First-principles data

Task: estimate the PBE0-D3(BJ)/SMD//B3LYP-D4 result for the splitting of the silicon model compound SiH2(SiH3)-SiH3 at the Si-Si bond by the HF2⁻ anion in water (1 further explicit water, etchant at 1 mol/L, associative path) (remark: this method missed its lab check; with so few waters the separated reactants lie too high, so the etchant seems too reactive).
Answer: Gibbs energy of the reactant complex relative to the separated reactants (25 °C) 35.2 kJ/mol, Gibbs energy of the first transition state relative to the separated reactants (Si-F forms, 25 °C) 70.9 kJ/mol, Gibbs energy of the intermediate relative to the separated reactants (adduct, 25 °C) 67.0 kJ/mol, Gibbs energy of the second transition state relative to the separated reactants (Si-Si breaks and 2 H transfers, 25 °C) 115.1 kJ/mol and Gibbs energy of the product complex relative to the separated reactants (25 °C) -37.2 kJ/mol

Q: What does LC-ωPBE-D3(BJ)/SMD//B3LYP-D4 give for the aqueous cleavage of the Si-Si bond of SiH(OH)-SiH2 in the ring SiH(OH)(SiH2)5 (a cluster model of amorphous silicon) by HF (3 further explicit waters, etchant at 1 mol/L, associative path) (remark: this method missed its lab check)?
A: The Gibbs energy of the reactant complex relative to the separated reactants (25 °C) is 16.0 kJ/mol, the Gibbs energy of the first transition state relative to the separated reactants (Si-F forms and 2 H transfers, 25 °C) is 55.5 kJ/mol, the Gibbs energy of the first intermediate relative to the separated reactants (adduct, 25 °C) is 57.7 kJ/mol, the Gibbs energy of the second transition state relative to the separated reactants (Si-Si breaks, 25 °C) is 98.7 kJ/mol, the Gibbs energy of the second intermediate relative to the separated reactants (with the bond broken and a new group on the center, 25 °C) is 78.8 kJ/mol and the Gibbs energy of the third transition state relative to the separated reactants (2 H transfers, 25 °C) is 76.5 kJ/mol.

Task: estimate the ωB97M-V/C-PCM//B3LYP-D4 result for the aqueous reaction of water with the HfO2 model cluster HfF3-OHf(OH)3 that breaks the Hf–O bond (3 further explicit waters, in pure water, hydrolysis) (remark: this method missed its lab check; includes the metal's uptake of water; the metal may hold too few waters; forms with a further bridge, which can be much lower, were left out).
Answer: Gibbs energy of the reactant complex relative to the separated reactants (25 °C) -188.4 kJ/mol, Gibbs energy of the transition state relative to the separated reactants (Hf-O breaks, 25 °C) -112.7 kJ/mol and Gibbs energy of the product complex relative to the separated reactants (25 °C) -138.8 kJ/mol

Q: What does ωB97M-V/C-PCM//B3LYP-D4 give for the aqueous-phase oxidation of the silicon–germanium bond in SiH(OH)2-GeH3 (a model cluster for SiGe) using H2O2 as the oxidant along with HF (3 further explicit waters, etchant at 1 mol/L, its parts already together, multistep oxidation) (remark: this method missed its lab check)?
A: The Gibbs energy of the reactant complex relative to the separated reactants (25 °C) is 16.4 kJ/mol, the Gibbs energy of the first transition state relative to the separated reactants (Si-O forms and H transfer, 25 °C) is 65.3 kJ/mol, the Gibbs energy of the first intermediate relative to the separated reactants (adduct, 25 °C) is 65.2 kJ/mol, the Gibbs energy of the second transition state relative to the separated reactants (H transfer, 25 °C) is 65.3 kJ/mol, the Gibbs energy of the second intermediate relative to the separated reactants (adduct, 25 °C) is 45.4 kJ/mol and the Gibbs energy of the third transition state relative to the separated reactants (Ge-O forms, Si-Ge breaks, O-O breaks and H transfer, 25 °C) is 80.3 kJ/mol.

Q: What does ωB97M-V/SMD//B3LYP-D4 give for the reaction in water in which H2O2, acting with the F⁻ anion, oxidizes the Si–Ge bond of SiH(GeH3)(OH)-GeH3 (a molecular model of SiGe) (3 further explicit waters, etchant at 1 mol/L, its parts already together, multistep oxidation) (remark: this method missed its lab check)?
A: The Gibbs energy of the reactant complex relative to the separated reactants (25 °C) is 9.6 kJ/mol, the Gibbs energy of the first transition state relative to the separated reactants (Si-O forms and H transfer, 25 °C) is 58.3 kJ/mol, the Gibbs energy of the intermediate relative to the separated reactants (adduct, 25 °C) is 47.0 kJ/mol, the Gibbs energy of the second transition state relative to the separated reactants (Ge-O forms, Si-Ge breaks, O-O breaks and 2 H transfers, 25 °C) is 67.5 kJ/mol and the Gibbs energy of the product complex relative to the separated reactants (25 °C) is -447.1 kJ/mol.

Q: What does PBE0-D3(BJ)/SMD//B3LYP-D4 give for the aqueous cleavage of the Si-F bond of Si(OH)F2-F by water (helped by HF) (3 further explicit waters, etchant at 1 mol/L, associative path) (remark: this method missed its lab check)?
A: The Gibbs energy of the reactant complex relative to the separated reactants (25 °C) is 19.7 kJ/mol and the Gibbs energy of the first transition state relative to the separated reactants (Si-O forms, 25 °C) is 33.2 kJ/mol.

Q: What does LC-ωPBE-D3(BJ)/SMD//B3LYP-D4 give for the Si–Si oxidation reaction between the ClO⁻ anion and the SiH(SiH3)(OH)–SiH3 molecular cluster model of silicon in water (3 further explicit waters, etchant at 1 mol/L, one-step oxidation) (remark: this method missed its lab check)?
A: The Gibbs energy of the reactant complex relative to the separated reactants (25 °C) is 15.3 kJ/mol, the Gibbs energy of the transition state relative to the separated reactants (2 Si-O bonds form, Si-Si breaks and O-Cl breaks, 25 °C) is 45.3 kJ/mol and the Gibbs energy of the product complex relative to the separated reactants (25 °C) is -476.2 kJ/mol.

Task: estimate the ωB97M-V/SMD//B3LYP-D4 result for the aqueous cleavage of the Ge-F bond of Ge(OH)3-F by F⁻ (3 further explicit waters, etchant at 1 mol/L, associative path) (remark: this method missed its lab check).
Answer: Gibbs energy of the reactant complex relative to the separated reactants (25 °C) 9.2 kJ/mol, Gibbs energy of the first transition state relative to the separated reactants (Ge-F forms, 25 °C) 20.9 kJ/mol, Gibbs energy of the intermediate relative to the separated reactants (adduct, 25 °C) -19.4 kJ/mol, Gibbs energy of the second transition state relative to the separated reactants (Ge-F breaks, 25 °C) 17.6 kJ/mol and Gibbs energy of the product complex relative to the separated reactants (25 °C) 10.2 kJ/mol